First-principles data

With scalar-relativistic r2SCAN, we obtain for an isolated pair of neutral Br atoms (lowest electronic state found, spin-unrestricted) a number of excess majority-spin electrons at a distance of 1.4 Å of 0.00, a number of excess majority-spin electrons at a distance of 1.5 Å of 0.00, a number of excess majority-spin electrons at a distance of 1.6 Å of 0.00, a number of excess majority-spin electrons at a distance of 1.8 Å of 0.00, a number of excess majority-spin electrons at a distance of 2 Å of 0.00 and a number of excess majority-spin electrons at a distance of 2.2 Å of 0.00.
Calculations on one Nb atom on free-standing monolayer 1H-MoSe2 with two neighbouring empty Se columns (where it lands, in a periodic sheet of 77 atoms) with r2SCAN+rVV10 yield an energy of the highest occupied state referenced to the atom-side vacuum level of -5.10 eV and a LUMO energy relative to the vacuum level on the atom's side of -4.76 eV.
Calculations on the removal of one surface atom as SiCl(g) on Cl-exchanged OH,H-co-terminated Si(100)-(2×1) (one OH and one H per dimer, every OH on the same side of the row) with 2.5 OH per nm² converted to Cl (simulation cell with a 1.18 nm² cross-section parallel to the surface) with r2SCAN+rVV10 (remark: not checked against measurements; an upper bound) yield an energy cost of removal at the easiest site found, with any ligands abstracted from the surface of 6.23 eV.
Calculations on (dimethylamino)trimethylsilane adsorbed on clean Co(0001) (molecular adsorption, coverage 1.19 nm⁻²) with rev-vdW-DF2 yield a shortest bond from adsorbate N to surface Co of 2.32 angstrom.
With r2SCAN with HSE06 band edges, we obtain for Ga_Bi in Aurivillius-phase SBT (space group Cmc2_1) (at the chemical-potential limit giving the lowest formation energy, Δμ(Ga) = -3.57 eV, Δμ(Bi) = -1.73 eV (elemental references)) (remark: not checked against measurements) a formation energy at the VBM for charge state 0 of 1.40 eV and a midgap formation energy of 1.40 eV.
Calculations on a rock-salt MgO supercell with 2 of its 16 Mg atoms replaced by Be (single SQS, (001) film under -1% biaxial strain, space group P1, pseudocubic axes a ≤ b) with LDA (remark: the same calculation in r2SCAN+rVV10 missed its lab check; r2SCAN+rVV10 missed a lab check of how strain shifts anatase's soft mode) yield a wavenumber of the soft transverse optical phonon polarised along a of 473 cm-1, a b-axis soft-mode frequency of 395 cm-1, a polar soft-mode frequency ω_SM along c of 416 cm-1, a relative contribution of the soft mode to the lattice dielectric constant along a of 0.11, a Δε_soft/ε_ion along b of 0.24 and a fractional soft-mode contribution to ε_ion along c of 0.11.
Calculations on Vac_O in monoclinic hafnium dioxide (3-coordinate O site, mean O–Hf bond length 2.08 Å, spin-only moments 0 μB (charge +2) and 1 μB (charge +1)) with DD-r2SCAN (remark: the host also self-traps holes; such values missed their lab check) yield an emission bandwidth at 0 K for hole capture by a center of charge +1 of 0.52 eV.
Calculations on the gas-phase dissociation SnCl3(NHtBu)⁻ → SnCl3 + NHtBu⁻ with ωB97M-V//ωB97X-D3(BJ) (remark: not checked against measurements) yield a 0 K dissociation energy of 4.07 eV.
Calculations on H_i migration in vanadium aluminum carbide (space group P6_3/mmc) (∥ [001], direction of lowest diffusivity, no quantum tunneling) with r2SCAN + harmonic transition-state theory (remark: not checked against measurements) yield a log10 diffusivity (m²/s, T = 100 °C) of -35.8, a log10 diffusivity (m²/s, T = 400 °C) of -22.0, a log10 diffusivity (m²/s, T = 800 °C) of -15.7, an Arrhenius activation energy E_a of diffusion at 400 °C of 2.28 eV and a common logarithm of the diffusion frequency factor D₀ in m²/s at 400 °C of -5.0.
Calculations on the reaction Mo(CO)5* + H2 → Mo(CO)5(H2) (which leaves the surface) on hydroxylated monoclinic ZrO2(-111), with 4.5 bridging OH per nm², carrying the product of Mo(CO)6 → Mo(CO)5* + CO (1.33 nm² cell, gas at 10 Pa) with transition-state theory on r2SCAN+rVV10 (remark: not checked against measurements) yield a common logarithm of the net per-site reaction rate in s⁻¹ at 150 °C, competition from other reactions ignored of -6.7, a common logarithm of the net per-site reaction rate in s⁻¹ at 250 °C, competition from other reactions ignored of -4.7, a common logarithm of the net per-site reaction rate in s⁻¹ at 350 °C, competition from other reactions ignored of -3.4 and a common logarithm of the net per-site reaction rate in s⁻¹ at 450 °C, competition from other reactions ignored of -2.5.
Calculations on a free-standing (010) film of 6 cation layers cut from monoclinic (P21/c) Hf0.5Zr0.5O2 (Hf and Zr in alternate planes, with 1 × (O added as a peroxide) on each face per 27 Å² cell) with r2SCAN+rVV10 (remark: not checked against measurements; the k-mesh can miss a band edge) yield an electron affinity from the bulk CBM, averaged over both surfaces of 3.85 eV.
Calculations on gaseous Ti(C5Me5)(OMe)2 (name: dimethoxo(pentamethylcyclopentadienyl)titanium) with binary-encounter-Bethe (BEB) theory on Hartree-Fock orbitals with an ωB97M-V threshold (remark: not checked against measurements; Hartree-Fock's electronic state may differ from DFT's) yield a total electron-impact ionization cross section at 8 eV of 0.708 Å², a total electron-impact ionization cross section at 10 eV of 1.70 Å², a total electron-impact ionization cross section at 12 eV of 2.84 Å², a total electron-impact ionization cross section at 15 eV of 5.48 Å², a total electron-impact ionization cross section at 20 eV of 12.7 Å² and a total electron-impact ionization cross section at 30 eV of 23.9 Å².
Calculations on Ir-site Zn at the energy barrier top for 1/6[11-2] shear on (111) in iridium (space group Fm-3m) with r²SCAN (remark: not checked against measurements) yield a ΔE_seg (site adjacent to the fault plane, nearest position, negative = segregation favored) of -0.169 eV and a change in fault energy per 1% of sites, estimated for a dilute random solid solution of -7.6 mJ/m².
Calculations on an O atom (of a hydroxyl; neighbours Ga at 1.89 Å (which has 4 O), Ga at 1.89 Å (4 O); H at 1.048 Å; 1.05 Å from the defect) at interstitial H (charge +1; as a hydroxyl; nearest metals Ga at 2.2 Å, Ga at 2.3 Å, Ga at 2.6 Å, Ga at 2.8 Å and Ga at 3.4 Å) in gallium zinc oxide (amorphous, 2 Ga per 1 Zn) with LAK ΔSCF on r2SCAN geometries (remark: a learned potential made the glass; without the cell's charged background, about 0.2 eV higher per unit of positive charge) yield an O 1s XPS binding energy shift vs. the mean over O atoms in the defect-free film of 1.04 eV.
Calculations on the band of the bend of CH bonded to two C and Hf (mixed with the C-C stretch of CH bonded to two C and Hf; the 3rd highest in wavenumber of 5 such; 2 modes per cell) at the reacting site after the step O-H* + Hf(MeCp)2Me(OMe) → O-Hf(MeCp)2(OMe)* + CH4 on hydroxylated α-cristobalite SiO2(101) (single silanols, 4.9 OH/nm²) (cell covering 1.6 square nanometres) with r2SCAN+rVV10 (remark: not checked against measurements; the product may have lower forms) yield a surface-normal component of the infrared intensity per cell of 3.4 km/mol.
Calculations on the reaction Ge-H* + Hf(NMe2)4 → Ge-Hf(NMe2)3* + HNMe2 (Hf(NMe2)4 = tetrakis(dimethylamido)hafnium) on Si0.5Ge0.5(100)-(2×1) slab with one H adsorbed on each atom of the surface dimers (cell footprint 1.22 nm²) with HSE06-D3(BJ)//r2SCAN+rVV10 (remark: not checked against measurements; one random arrangement of the alloy) yield a ΔE_r for forming the adsorbed products from the non-interacting reactants of -1.26 eV, an energy of the separated products relative to the separated reactants of -0.64 eV, an overall reaction energy, separated reactants to separated products (annealed surface) of -0.74 eV and an energy of desorption of the volatile product of 0.62 eV.